DFT results

a freestanding (11-20)-oriented film of wurtzite GaN (P63mc, 10 cation layers thick) (29 Å² surface cell, 3 HF added to each of the top and bottom faces) was studied in r²SCAN+rVV10 (remark: not checked against measurements), where its bulk-normalized polar displacement at the slab center (component along the bulk polarization) equals 100 %, its magnitude of the lateral cation–anion polar displacement at the film's mid-thickness equals 0.642 Å and its magnitude of the out-of-plane cation–anion polar displacement at the film center equals 0.005 Å. Within r²SCAN ΔSCF, an In atom (with a share of the trapped electrons; neighbours O at 2.12, 2.17, 2.17 and 2.21 Å; nearest metal In at 2.84 Å; 3.59 Å from the defect) at interstitial H (charge -1; as a hydroxyl; nearest metals Ga at 2.6 Å, Ga at 2.6 Å, In at 2.8 Å, Ga at 3.1 Å and Ga at 3.1 Å) in amorphous InGaO_x (In/Ga = 1/5) (remark: not checked against measurements; a learned potential made the glass; metals trap two of the electrons, and in HSE06 such forms are almost never as stable as charge +1; without the cell's charged background, about 0.2 eV higher per unit of positive charge) is found to have an In 3d core-level shift (CLS) from the mean In binding energy in the pristine film of -0.63 eV. Within r²SCAN+rVV10, a single Mo adatom on W(110) with 0.25 ML In substituted into the top layer (remark: the added element's arrangement is assumed) is found to have a nearest W neighbor distance in the transition-state geometry of the most favorable hop of 2.33 Å, a height h at the TS of the most favorable hop, above the top atom of the clean surface of 1.54 Å, a Bader charge in the transition state (TS) of the easiest hop of 0.17 e and an adatom spin moment magnitude (Hirshfeld) at the lowest-barrier hopping saddle point of 2.99 μB. Within r²SCAN ΔSCF, oxygen on the nitrogen site complexed with a fluorine-on-oxygen substitution in Si2N2O [Cmc21] (charge 0, atom: O with 2 Si at 1.65 to 1.66 Å, part of the defect) (remark: such values missed their lab check) is found to have an O 1s core-level shift relative to the perfect crystal of 0.51 eV, an initial-state term of ΔEB(O 1s) (defective minus perfect crystal) of 0.61 eV and a final-state contribution to the O 1s core-level shift relative to the perfect crystal of -0.10 eV. Within HSE06, interstitial hydrogen near the interface of SiO2 with Si0.5Ge0.5(001) pseudomorphically strained to Si (host a-SiO2, depth from interface 1: 1.8 Å, bonded neighbors: 1 Si at q = +1, 1 Si at q = -1) (remark: one site in one model; one charge is only metastable; this method missed its lab check) is found to have a vertical charge transition level above the Si0.5Ge0.5 VBM (charge +1 → 0) of 0.10 eV, a structural relaxation energy after vertical charging, q = +1 to q = 0 of 0.34 eV and a 1D configuration coordinate offset ΔQ, charge states +1/0 of 4.4 amu^½ Å. Within r²SCAN, antipolar orthorhombic (Pbca) Hf0.5Zr0.5O2 with Al on 6.25% of the cation sites, Sc on 6.25% of the cation sites and compensating vacancies on 3.12% of the O sites (stress-free, one quasi-random Hf14Zr14Al2Sc2O62 cell) (remark: not checked against measurements; a more distorted form of the stress-free polar phase is lower) is found to have a relative energy (polar Pca2_1 phase = 0) of -10.7 meV per formula unit. the gas-phase dissociative electron attachment e⁻ + Se(SMe)2 → Se(SMe)⁻ + SMe was studied in B2GP-PLYP-D3(BJ)//ωB97X-D3(BJ) (remark: not checked against measurements), where its thermochemical threshold at 0 K equals 0.31 eV. Within HSE06 on r²SCAN geometries, an In atom (bonded to 5 O; 3.64 Å from the defect) at interstitial H (charge -1; as H on metal; nearest metals Ga at 1.8 Å, In at 1.8 Å, Zn at 2.9 Å, In at 3.0 Å and In at 3.3 Å) in amorphous phase of In-Ga-Zn-O with 3:1:2 cation stoichiometry (remark: such values missed their lab check, which had only other elements; a learned potential made the glass; usually not the lowest form at this charge) is found to have a ¹¹⁵In NQCC (C_Q) of 308 MHz. F at the Σ11 (332)[1-10] symmetric tilt grain boundary in bcc Mo (interstitial, 1.07 solute atoms per nm²) was studied in PBEsol + Landauer transport (remark: the same calculation in r2SCAN missed its lab check on pure metals' clean boundaries; may not be converged), where its impurity-induced excess boundary resistance (resistance × area) equals 0.009 fΩ m², its Sharvin-corrected specific resistance equals 0.894 fΩ m², its 1 − T̄ (T̄ = mean electron transmission probability) equals 52.7 % and its Landauer–Büttiker conductance per unit area equals 0.5895 ×10¹⁵ S/m². electron ionization of gaseous TiF(NH3) with neutral loss of TiF to leave NH3⁺ and 2 free electrons was studied in PBE0-D3(BJ)//ωB97X-D3(BJ) (remark: not checked against measurements; a ground state's spin is unsure), where its thermochemical threshold at 0 K equals 10.99 eV. Within RPBE//rev-vdW-DF2, the adsorption complex of cyclo[CCHCHCHCH] on the (011) plane of MnP-type RhSi terminated by Si atoms (b the shortest axis, c the longest) (remark: the same calculation in rev-vdW-DF2 missed its lab check) is found to have an energy of formation from CH4(g) and H2(g) of 7.06 eV. A missing lutetium atom in Al2Lu [Fd-3m] was studied in PBEsol + defect scattering theory (remark: not checked against measurements), where its residual resistivity per atomic percent in the dilute limit equals 28.4 μΩ cm per at.%. Within rev-vdW-DF2, the elementary step CH3CH2OH* → CH3CHOH* + H* over Ru(0001) in the presence of 1.3 adsorbed PhEt molecules per nm² (1.59 nm² cell, PhEt: ethylbenzene) (remark: not checked against measurements) is found to have a surface reaction energy ΔE, each adsorbate in its own cell of -0.14 eV. Within HSE06, a missing arsenic atom in zinc-blende AlAs (most favourable atomic arrangement for each defect charge) (remark: not checked against measurements) is found to have a ΔE_form at ε_vol = -1.5% (hydrostatic), q = +3, EF at VBM of 139 meV, a ΔE_form at ε_vol = +1.5% (hydrostatic), q = +3, EF at VBM of -139 meV, a change in defect formation energy at -2% biaxial strain in the (001) plane, most favorable orientation, charge state +3, Fermi level at the VBM of 370 meV, a change in defect formation energy at +2% biaxial strain in the (001) plane, most favorable orientation, charge state +3, Fermi level at the VBM of 145 meV, a ΔE_form (-1% strain, uniaxial stress ∥ [110], q = +3, EF at VBM, most stable orientation) of 227 meV and a ΔE_form (+1% strain, uniaxial stress ∥ [110], q = +3, EF at VBM, most stable orientation) of 41 meV. Within HSE06, an interstitial iron atom in alpha-quartz SiO2 [P3221] (charge +1, spin 3/2, about C2 symmetry, nucleus: Si with 4 O at 1.59 to 1.64 Å, 2.73 Å from the atom with the most spin) (remark: the isotropic part lacks core polarization) is found to have a ²⁹Si HFC Axx (principal value of smallest magnitude) of 0.34 MHz, a ²⁹Si principal hyperfine coupling constant (intermediate in magnitude) of 2.55 MHz and a ²⁹Si principal hyperfine coupling constant of largest magnitude of 2.60 MHz. An O atom (bonded to 1 In and 2 Zn at 1.82 to 2.09 Å) in amorphous phase of In-Ga-Zn-O with 2:1:2 cation stoichiometry (quenched, defect-free, sample ID 2) was studied in LAK on r²SCAN geometries (remark: such values missed their lab check; a learned potential made the glass), where its ¹⁷O C_Q equals 4.79 MHz. An O atom (neighbours Ga at 1.86 Å (which has 4 O), Zn at 2.03 Å (4 O), Zn at 2.06 Å (4 O), Zn at 2.12 Å (4 O); 2.32 Å from the defect) at interstitial H (charge 0; as H on metal; nearest metals Zn at 1.8 Å, Zn at 1.8 Å, Zn at 2.1 Å, Zn at 2.4 Å and Ga at 3.0 Å) in amorphous In-Ga-Zn oxide (In:Ga:Zn = 1:3:6) was studied in LAK on r²SCAN geometries (remark: a learned potential made the glass; the structure isn't a minimum in HSE06; this form is never the stable one in HSE06), where its isotropic hyperfine interaction constant of the ¹⁷O nucleus equals -35.5 MHz, its smallest-magnitude ¹⁷O A-tensor principal component equals -20.5 MHz, its principal value of A(¹⁷O) with the second-largest magnitude equals -20.9 MHz and its ¹⁷O HFC tensor principal value of greatest magnitude equals -65.1 MHz. Within scalar-relativistic r²SCAN, an isolated pair of neutral Cs and Os atoms (lowest electronic state found, spin-unrestricted) is found to have a ⟨S²⟩ value at R = 0.4 Å of 0.77, a ⟨S²⟩ value at R = 0.45 Å of 0.76, a ⟨S²⟩ value at R = 0.5 Å of 0.76, a ⟨S²⟩ value at R = 0.6 Å of 0.77, a ⟨S²⟩ value at R = 0.7 Å of 0.75 and a ⟨S²⟩ value at R = 0.8 Å of 0.76. Within HSE06 on r²SCAN geometries, amorphous Zn2SiO4 with one added Na atom (charge state q = +1, arithmetic mean over cells) (remark: not checked against measurements; a learned potential made the glass; may be too low, as a lower state was found) is found to have an energy barrier to migrate 10 Å from the most stable site of 1.98 eV. single Co atom on S-deficient freestanding monolayer 1T-SnS2, with a closest pair of S atoms removed from the top and bottom surfaces was studied in RPBE on r²SCAN+rVV10 geometries (remark: the same calculation in r2SCAN+rVV10 missed its lab check), where its binding strength at the deepest site, measured from the isolated atom (positive if bound) equals 3.89 eV, its energy of the transition state for crossing the sheet, with the free atom as zero equals -2.25 eV, its ΔE_min (ref. adatom on pristine sheet) equals -0.25 eV and its ETS for penetration vs. adatom on the pristine sheet equals 1.39 eV. Within LAK on r²SCAN geometries, an In atom (bonded to 4 O and 1 H; to 5 O without the defect; 1.35 Å from the defect) at an O vacancy holding one H (charge -1; as H on metal; the missing O was bonded to 2 In, 1 Ga and 1 Zn; nearest metals In at 1.3 Å, In at 2.1 Å, Ga at 2.3 Å, Zn at 2.7 Å and Ga at 3.4 Å) in amorphous InGaZnO4 generated with a cooling rate of 3 K/ps (remark: such values missed their lab check, which had only other elements; a learned potential made the glass; metals trap two of the electrons, and in HSE06 such forms are almost never as stable as charge +1) is found to have a ¹¹⁵In NQCC (C_Q) of 266 MHz. An In atom (bonded to 5 O at 2.05 to 2.19 Å) in amorphous InGaO_x (In/Ga = 3/1) (quenched, defect-free, sample ID 3) was studied in HSE06 on r²SCAN geometries (remark: such values missed their lab check, which had only other elements; a learned potential made the glass), where its ¹¹⁵In NQCC (C_Q) equals 282 MHz. the gas-phase ligand exchange WBr5 + Si2H6 → WHBr4 + SiH3SiH2Br was studied in ωB97X-D3(BJ), where its r_W–H (new bond in product 1) equals 1.67 Å, its W-H Mayer BO (bond formed, product 1) equals 0.91, its Hirshfeld partial charge on the W atom of the first product equals 0.38 e, its length of the newly formed Si–Br bond in the second product equals 2.23 Å, its MBO(Si–Br) for the new bond in the second product equals 1.11 and its partial atomic charge (Hirshfeld) of the reaction-center Si in product 2 equals 0.22 e. Within r²SCAN-D4//ωB97X-D3(BJ), gaseous MoO (name: molybdenum monoxide) (remark: the triplet is spin-contaminated, so the true gap may differ much) is found to have an electronic energy of the triplet state with respect to the quintet state of 0.47 eV. Within r²SCAN with HSE06 band edges, a silicon-on-oxygen substitution in trigonal YOF (remark: the host's gap may be too narrow) is found to have a (2+/+) level relative to the valence band maximum of 4.25 eV and a (2+/+) level's depth below the conduction band minimum of 2.39 eV. Interstitial Li in hexagonal La2O3 [P-3m1] (in the growth that favours it most, with chemical potentials relative to the elements of 0 eV for Li) was studied in r²SCAN with HSE06 band edges (remark: a lower state may be missing; not checked against measurements), where its defect formation energy ΔHD,q (q = +1, EF = EV) equals -2.73 eV and its ΔHf (EF = E_VBM + Eg/2) equals -0.08 eV. Within r²SCAN+rVV10, the reaction Hf(OCH3)* + F* + CH3OH(g) → Hf(OCH3)2* + HF(g) at a top Hf atom (originally bonded to already come out onto the surface, 6.3 Å from its site, and has 6 F) on fluorinated (-111)-oriented slab of monoclinic HfO2 with 18.3 × 10¹⁴ fluorine atoms per cm² (on a reconstructed surface, cell area 1.31 nm²) (remark: not checked against measurements; includes a rearrangement of the surface; the surface has many rebuilt forms, and lower ones may exist; the surface is metastable, as it has a lower form) is found to have a reaction energy of the ligand's uptake of 0.17 eV. Within r²SCAN, the H-decorated Σ3(111)/[1-10] coherent twin GB in fcc-Rh (at interstitial sites, 3.2 atoms nm⁻² of solute) (remark: the solute's site lies off the boundary plane) is found to have a d_min(H-Rh) of 1.93 Å, a QTAIM (Bader) atomic charge of the H solute of -0.11 e and a normal expansion relative to the clean grain boundary of 0.05 Å. A fluorine-on-carbon substitution in β-SiC (q = +3, n_def = 1 × 10²⁰ cm⁻³, no scattering by free carriers) was studied in HSE06 (partly with r²SCAN force constants) + T-matrix and Boltzmann transport (remark: the same calculation in r2SCAN missed its lab check on dopants that give free carriers; the defect's scattering is probably a little low; rough, as a distortion around the defect is nearly unstable), where its lattice thermal conductivity κL at room temperature including only the force-constant perturbation of the defect equals 230 W/m·K. an interstitial O2 molecule in amorphous Ga2O3 (at a site beside a void where it rests at charge 0 as a triplet O2 molecule, with O bonded to no metal, and O bonded to no metal) was studied in r²SCAN (remark: a learned potential made the glass; not checked against measurements, and a related check on crystals missed; one site in one model), where its (0/2-) level's depth below the conduction band minimum equals 0.90 eV. Within PBE0-D3(BJ)//ωB97X-D3(BJ), the gas-phase dissociative electron attachment e⁻ + SiMe2Et → SiMeEt⁻ + CH3 (remark: not checked against measurements) is found to have a thermochemical threshold at 0 K of 2.22 eV. Hf0.5Zr0.5O2 in the tetragonal P42/nmc phase with 12.5% gadolinium and 12.5% niobium substitution on the cation sublattice (cell and ions relaxed to zero stress, single Hf12Zr12Gd4Nb4O64 SQS cell) was studied in HSE06 on r²SCAN+rVV10 geometries (remark: not checked against measurements; 4f levels left out), where its ΔE_HOMO relative to the polar Pca2_1 phase, aligned at the anions equals -0.09 eV and its conduction band minimum relative to that of the polar Pca21 phase (aligned at the anions) equals 0.18 eV.